{"formula": "double perovskite MgLa2GeO6", "case": "Na substituting for La (NaLa), substituted fraction x = 1/8", "xc": "PBEsol", "substitution energy E_sub [eV]": 8.32}
{"formula": "ZrTi2TaN4", "sg": "P2/m", "case": "O substituting for N (next to 2 Ta, 3 Ti and 1 Zr), 1 in 16", "xc": "PBEsol", "substitution energy E_sub [eV]": -1.40}
{"formula": "Sn2As2Se5", "sg": "#164", "case": "S substituting for Se (SSe) (next to 3 As), substituted fraction x = 1/20", "xc": "rVV10", "substitution energy E_sub [eV]": -0.01}
{"formula": "europium(II) iodide (EuI2)", "sg": "#14", "case": "Cl substituting for I (ClI) (4-fold site), substituted fraction x = 1/16", "xc": "PBEsol", "substitution energy E_sub [eV]": -0.75}
{"formula": "ordered Ga0.75Al0.25N", "sg": "#25", "case": "C substituting for N (CN) (next to 1 Al and 3 Ga), substituted fraction x = 1/16", "xc": "HSE06", "remark": "doubtful: it includes the strain energy of another functional's geometry", "substitution energy E_sub [eV]": 4.15}
{"formula": "Hf5Ta2C7", "sg": "#12", "case": "B substituting for C (BC) (site 4 of 4), substituted fraction x = 1/21", "xc": "PET-MAD-S 1.6 (machine-learned potential)", "substitution energy E_sub [eV]": 1.37}
{"formula": "PbHfO3", "sg": "R3c", "case": "Ag substituting for Pb, 1 in 6", "xc": "PBEsol", "substitution energy E_sub [eV]": 3.31}
{"formula": "Pt2CuAl2", "sg": "#127", "case": "Ir substituting for Pt (IrPt), substituted fraction x = 1/12", "xc": "SOGGA", "remark": "doubtful: it includes the strain energy of another functional's geometry", "substitution energy E_sub [eV]": 0.42}
{"formula": "SrAg2GaSn", "sg": "I4mm", "case": "Zn substituting for Ag, 1 in 10", "xc": "r²SCAN+rVV10", "remark": "doubtful: it includes the strain energy of another functional's geometry", "substitution energy E_sub [eV]": -0.17}
{"formula": "In6P5As", "sg": "#115", "case": "S substituting for P (SP) (site 2 of 3), substituted fraction x = 1/10", "xc": "PBEsol", "substitution energy E_sub [eV]": 0.11}
{"formula": "CoNiCuAl3", "sg": "#99", "case": "Au substituting for Ni (AuNi), substituted fraction x = 1/4", "xc": "SevenNet-l3i5 (machine-learned potential)", "substitution energy E_sub [eV]": 1.18}
{"formula": "K2LiCrF6", "sg": "#225", "case": "Zn substituting for Cr (ZnCr), substituted fraction x = 1/4", "xc": "PBEsol", "substitution energy E_sub [eV]": 2.08}
{"formula": "Sr3Au4Al2", "sg": "#12", "case": "Cu substituting for Au (CuAu) (3-fold site), substituted fraction x = 1/12", "xc": "AM05", "remark": "doubtful: it includes the strain energy of another functional's geometry", "substitution energy E_sub [eV]": 1.35}
{"formula": "Mg2HfIn", "sg": "#123", "case": "Nb substituting for Hf (NbHf), substituted fraction x = 1/8", "xc": "r2SCAN", "substitution energy E_sub [eV]": 0.47}
{"formula": "CaFe2Si2", "sg": "I4/mmm", "case": "Ge substituting for Si, 1 in 10", "xc": "LDA", "remark": "doubtful: it includes the strain energy of another functional's geometry", "substitution energy E_sub [eV]": 0.33}
{"formula": "In7Te10", "sg": "#155", "case": "Mo substituting for In (MoIn) (site 1 of 3), substituted fraction x = 1/14", "xc": "vdW-DF2", "remark": "doubtful: it includes the strain energy of another functional's geometry", "substitution energy E_sub [eV]": 2.63}